Simulation summary

Within LAK with a full core hole on r2SCAN geometries, an O atom (neighbours Zn at 1.93 Å (which has 4 O), Zn at 1.96 Å (4 O), In at 2.22 Å (6 O), In at 2.32 Å (5 O)) in a-In-Zn-O (cation ratio In:Zn = 1:2) (melt-quench model no. 1, without defects, 1 eV smearing, energy calibration from the experimental ZnO peak position) (remark: such values missed their lab check; a learned potential made the glass) is found to have an O K-edge absorption onset at a cross section of 0.25 Mb of 531.74 eV, an intensity-weighted mean energy of the O K-edge absorption (528–548 eV) of 538.45 eV, a location of the 1st of 4 maxima in the O K-edge absorption cross-section of 533.4 eV, an O K-edge photoabsorption peak location (no. 2 of 4) of 536.5 eV, an energy of the 3rd of 4 peaks in the O K-edge XAS spectrum of 539.5 eV and an O K-edge NEXAFS peak position (4th of 4) of 546.7 eV. A hydroxyl's O at interstitial H (charge +1) in amorphous In-Ga-Zn-O (In:Ga:Zn = 3:1:2) was studied in LAK with a full core hole on r2SCAN geometries (remark: such values missed their lab check; a learned potential made the glass; some sites aren't minima in HSE06; some sites include a lasting rearrangement of the glass), where its O K-edge onset for O bonded to 3 In (σ = 0.25 Mb, 1 eV broadening, calibrated to expt. ZnO peak, avg. of 6 sites) equals 533.18 eV, its normalized first moment of the O K-edge absorption spectrum over 528–548 eV (1 eV broadening, calibrated to the measured ZnO peak, 29-site average) equals 539.31 eV, its centroid energy Ec of the O K-edge X-ray absorption spectrum (integration window 528–548 eV, 1 eV broadening, measured ZnO peak as energy calibrant, smallest value for 29 sites) equals 538.56 eV, its O K-edge XANES centroid energy (max. of 29 sites, range 528–548 eV, broadening 1 eV, calibrated to the expt. ZnO peak) equals 540.23 eV, its O K-edge centroid scatter (1σ, 29 sites) equals 0.32 eV and its mean O K-edge centroid energy for O bonded to 2 In (3 sites, 528–548 eV window, 1 eV broadening, calibrated against the experimental ZnO peak) equals 539.22 eV. Within r2SCAN with a full core hole, an O atom (neighbours Ga at 1.84 Å (which has 4 O), Zn at 1.89 Å (4 O), Zn at 2.07 Å (4 O)) in a-Ga-Zn-O (cation ratio Ga:Zn = 1:1) (melt-quench model no. 7, without defects, 1 eV smearing, energy calibration from the experimental ZnO peak position) (remark: such values missed their lab check; a learned potential made the glass) is found to have an O K-edge absorption onset at a cross section of 0.25 Mb of 532.17 eV, an intensity-weighted mean energy of the O K-edge absorption (528–548 eV) of 538.42 eV, a location of the 1st of 4 maxima in the O K-edge absorption cross-section of 533.8 eV, an O K-edge photoabsorption peak location (no. 2 of 4) of 535.2 eV, an energy of the 3rd of 4 peaks in the O K-edge XAS spectrum of 538.0 eV and an O K-edge NEXAFS peak position (4th of 4) of 545.3 eV. Within r2SCAN with half a core hole, an O atom (neighbours Zn at 1.86 Å (which has 3 O), Ga at 1.93 Å (4 O), Ga at 1.98 Å (5 O); 3.73 Å from the defect) at an O vacancy (charge +2; the missing O was bonded to 2 In and 1 Zn; nearest metals In at 2.5 Å, Zn at 2.6 Å, In at 2.7 Å, Ga at 3.3 Å and Ga at 3.6 Å) in low-density amorphous structure of InGaZnO4 at 4.75 grams per cubic centimetre (broadened by 1 eV, energy scale aligned to the experimental peak of ZnO) (remark: such values missed their lab check; a learned potential made the glass; the structure isn't a minimum in HSE06; includes a lasting rearrangement of the glass) is found to have an O K-edge absorption onset at a cross section of 0.25 Mb of 531.90 eV, an intensity-weighted mean energy of the O K-edge absorption (528–548 eV) of 538.84 eV, a location of the 1st of 3 maxima in the O K-edge absorption cross-section of 535.2 eV, an O K-edge photoabsorption peak location (no. 2 of 3) of 540.8 eV and an energy of the 3rd of 3 peaks in the O K-edge XAS spectrum of 543.1 eV. Within r2SCAN with half a core hole, an O atom (neighbours Ga at 1.87 Å (which has 5 O), Zn at 1.90 Å (3 O), Ga at 1.92 Å (6 O)) in a-Ga-Zn-O (cation ratio Ga:Zn = 5:1) (melt-quench model no. 4, without defects, 1 eV smearing, energy calibration from the experimental ZnO peak position) (remark: such values missed their lab check; a learned potential made the glass) is found to have an O K-edge absorption onset at a cross section of 0.25 Mb of 532.69 eV, an intensity-weighted mean energy of the O K-edge absorption (528–548 eV) of 539.45 eV, a location of the 1st of 3 maxima in the O K-edge absorption cross-section of 535.3 eV, an O K-edge photoabsorption peak location (no. 2 of 3) of 540.4 eV and an energy of the 3rd of 3 peaks in the O K-edge XAS spectrum of 546.8 eV. Within r2SCAN with half a core hole, an O atom (neighbours Ga at 1.84 Å (which has 4 O), Zn at 1.88 Å (4 O), Ga at 1.93 Å (5 O)) in amorphous In-Ga-Zn-O (In:Ga:Zn = 1:4:1) (melt-quench model no. 4, without defects, 1 eV smearing, energy calibration from the experimental ZnO peak position) (remark: such values missed their lab check; a learned potential made the glass) is found to have an O K-edge absorption onset at a cross section of 0.25 Mb of 532.83 eV, an intensity-weighted mean energy of the O K-edge absorption (528–548 eV) of 539.29 eV, a location of the 1st of 4 maxima in the O K-edge absorption cross-section of 535.3 eV, an O K-edge photoabsorption peak location (no. 2 of 4) of 537.6 eV, an energy of the 3rd of 4 peaks in the O K-edge XAS spectrum of 540.6 eV and an O K-edge NEXAFS peak position (4th of 4) of 546.3 eV. An O atom (neighbours Ga at 1.94 Å (which has 5 O), Zn at 1.99 Å (4 O), In at 2.15 Å (6 O)) in amorphous In-Ga-Zn oxide (In:Ga:Zn = 2:3:1) (defect-free, quenched sample 5, 1 eV broadening, energy scale calibrated to ZnO's measured peak) was studied in LAK with a full core hole on r2SCAN geometries (remark: such values missed their lab check; a learned potential made the glass), where its O K-edge absorption onset at a cross section of 0.25 Mb equals 531.45 eV, its intensity-weighted mean energy of the O K-edge absorption (528–548 eV) equals 538.64 eV, its location of the 1st of 2 maxima in the O K-edge absorption cross-section equals 533.9 eV and its O K-edge photoabsorption peak location (no. 2 of 2) equals 538.4 eV. An O atom (neighbours Ga at 1.85 Å (which has 4 O), In at 2.12 Å (5 O), In at 2.25 Å (6 O)) in amorphous In-Ga-Zn-O (In:Ga:Zn = 3:2:1) (melt-quench model no. 8, without defects, 1 eV smearing, energy calibration from the experimental ZnO peak position) was studied in r2SCAN with half a core hole (remark: such values missed their lab check; a learned potential made the glass), where its O K-edge absorption onset at a cross section of 0.25 Mb equals 531.59 eV, its intensity-weighted mean energy of the O K-edge absorption (528–548 eV) equals 538.28 eV, its location of the 1st of 4 maxima in the O K-edge absorption cross-section equals 533.8 eV, its O K-edge photoabsorption peak location (no. 2 of 4) equals 536.7 eV, its energy of the 3rd of 4 peaks in the O K-edge XAS spectrum equals 538.4 eV and its O K-edge NEXAFS peak position (4th of 4) equals 544.4 eV. Within r2SCAN with a full core hole, an O atom (neighbours Ga at 1.85 Å (which has 4 O), Ga at 1.87 Å (4 O), In at 2.19 Å (6 O)) in a-In-Ga-O (cation ratio In:Ga = 1:5) (melt-quench model no. 5, without defects, 1 eV smearing, energy calibration from the experimental ZnO peak position) (remark: such values missed their lab check; a learned potential made the glass) is found to have an O K-edge absorption onset at a cross section of 0.25 Mb of 532.65 eV, an intensity-weighted mean energy of the O K-edge absorption (528–548 eV) of 538.27 eV, a location of the 1st of 3 maxima in the O K-edge absorption cross-section of 534.3 eV, an O K-edge photoabsorption peak location (no. 2 of 3) of 537.6 eV and an energy of the 3rd of 3 peaks in the O K-edge XAS spectrum of 544.5 eV. Within r2SCAN with a full core hole, an O atom (neighbours In at 2.08 Å (which has 6 O), In at 2.09 Å (5 O), Zn at 2.15 Å (5 O), Zn at 2.36 Å (5 O)) in amorphous In-Zn oxide (In:Zn = 5:1) (defect-free, quenched sample 3, 1 eV broadening, energy scale calibrated to ZnO's measured peak) (remark: such values missed their lab check; a learned potential made the glass) is found to have an O K-edge absorption onset at a cross section of 0.25 Mb of 531.29 eV, an intensity-weighted mean energy of the O K-edge absorption (528–548 eV) of 538.28 eV, a location of the 1st of 4 maxima in the O K-edge absorption cross-section of 532.9 eV, an O K-edge photoabsorption peak location (no. 2 of 4) of 534.5 eV, an energy of the 3rd of 4 peaks in the O K-edge XAS spectrum of 536.9 eV and an O K-edge NEXAFS peak position (4th of 4) of 546.2 eV. Within r2SCAN with half a core hole, an O atom (neighbours Ga at 1.85 Å (which has 4 O), Ga at 1.92 Å (4 O), Ga at 1.94 Å (5 O)) in a-In-Ga-O (cation ratio In:Ga = 1:2) (melt-quench model no. 6, without defects, 1 eV smearing, energy calibration from the experimental ZnO peak position) (remark: such values missed their lab check; a learned potential made the glass) is found to have an O K-edge absorption onset at a cross section of 0.25 Mb of 532.69 eV, an intensity-weighted mean energy of the O K-edge absorption (528–548 eV) of 539.46 eV, a location of the 1st of 3 maxima in the O K-edge absorption cross-section of 535.0 eV, an O K-edge photoabsorption peak location (no. 2 of 3) of 538.2 eV and an energy of the 3rd of 3 peaks in the O K-edge XAS spectrum of 541.8 eV. An O atom (neighbours Ga at 1.91 Å (which has 5 O), Ga at 1.93 Å (5 O), Ga at 1.94 Å (5 O)) in amorphous-phase Ga2O3 (melt-quench model no. 5, without defects, 1 eV smearing, energy calibration from the experimental ZnO peak position) was studied in LAK with a full core hole on r2SCAN geometries (remark: such values missed their lab check; a learned potential made the glass), where its O K-edge absorption onset at a cross section of 0.25 Mb equals 532.47 eV, its intensity-weighted mean energy of the O K-edge absorption (528–548 eV) equals 539.08 eV, its location of the 1st of 4 maxima in the O K-edge absorption cross-section equals 534.5 eV, its O K-edge photoabsorption peak location (no. 2 of 4) equals 540.2 eV, its energy of the 3rd of 4 peaks in the O K-edge XAS spectrum equals 542.3 eV and its O K-edge NEXAFS peak position (4th of 4) equals 547.0 eV. Within LAK with a full core hole on r2SCAN geometries, an O atom (neighbours Zn at 2.01 Å (which has 5 O), Zn at 2.02 Å (4 O), Zn at 2.12 Å (4 O), In at 2.21 Å (5 O)) in amorphous In-Ga-Zn-O (In:Ga:Zn = 5:1:6) (melt-quench model no. 7, without defects, 1 eV smearing, energy calibration from the experimental ZnO peak position) (remark: such values missed their lab check; a learned potential made the glass) is found to have an O K-edge absorption onset at a cross section of 0.25 Mb of 531.39 eV, an intensity-weighted mean energy of the O K-edge absorption (528–548 eV) of 538.29 eV, a location of the 1st of 2 maxima in the O K-edge absorption cross-section of 533.7 eV and an O K-edge photoabsorption peak location (no. 2 of 2) of 536.2 eV. An O atom (neighbours Zn at 2.01 Å (which has 4 O), In at 2.11 Å (5 O), In at 2.20 Å (5 O), In at 2.32 Å (4 O); 3.29 Å from the defect) at an O vacancy (charge 0; the missing O was bonded to 3 In; nearest metals In at 1.4 Å, In at 2.1 Å, In at 2.4 Å, In at 3.3 Å and In at 3.3 Å) in amorphous In-Zn oxide (In:Zn = 2:1) (1 eV broadening, energy scale calibrated to ZnO's measured peak) was studied in r2SCAN with half a core hole (remark: such values missed their lab check; a learned potential made the glass), where its O K-edge absorption onset at a cross section of 0.25 Mb equals 531.28 eV, its intensity-weighted mean energy of the O K-edge absorption (528–548 eV) equals 538.08 eV and its position of the only O K-edge absorption peak equals 535.0 eV. An O atom (of a hydroxyl; neighbours Zn at 1.98 Å (which has 4 O), Zn at 2.05 Å (4 O), Zn at 2.08 Å (4 O); H at 0.997 Å; 1.0 Å from the defect) at interstitial H (charge +1; as a hydroxyl; nearest metals Zn at 2.4 Å, Zn at 2.4 Å, Zn at 2.5 Å, Ga at 2.6 Å and Zn at 2.6 Å) in amorphous In-Ga-Zn oxide (In:Ga:Zn = 1:3:6) (1 eV broadening, energy scale calibrated to ZnO's measured peak) was studied in r2SCAN with a full core hole (remark: such values missed their lab check; a learned potential made the glass), where its O K-edge absorption onset at a cross section of 0.25 Mb equals 533.82 eV, its intensity-weighted mean energy of the O K-edge absorption (528–548 eV) equals 539.82 eV, its location of the 1st of 3 maxima in the O K-edge absorption cross-section equals 535.9 eV, its O K-edge photoabsorption peak location (no. 2 of 3) equals 538.8 eV and its energy of the 3rd of 3 peaks in the O K-edge XAS spectrum equals 546.8 eV. An O atom (neighbours Ga at 1.97 Å (which has 4 O), Ga at 1.99 Å (4 O), Zn at 2.11 Å (4 O), In at 2.30 Å (6 O); 2.21 Å from the defect) at an O vacancy (charge +2; the missing O was bonded to 1 In, 1 Ga and 1 Zn; nearest metals Ga at 2.1 Å, Zn at 2.1 Å, In at 2.3 Å, In at 3.7 Å and In at 3.8 Å) in amorphous In-Ga-Zn-O (In:Ga:Zn = 2:1:1) (broadened by 1 eV, energy scale aligned to the experimental peak of ZnO) was studied in LAK with a full core hole on r2SCAN geometries (remark: such values missed their lab check; a learned potential made the glass), where its O K-edge absorption onset at a cross section of 0.25 Mb equals 531.98 eV, its intensity-weighted mean energy of the O K-edge absorption (528–548 eV) equals 538.42 eV, its location of the 1st of 3 maxima in the O K-edge absorption cross-section equals 534.3 eV, its O K-edge photoabsorption peak location (no. 2 of 3) equals 538.4 eV and its energy of the 3rd of 3 peaks in the O K-edge XAS spectrum equals 543.7 eV.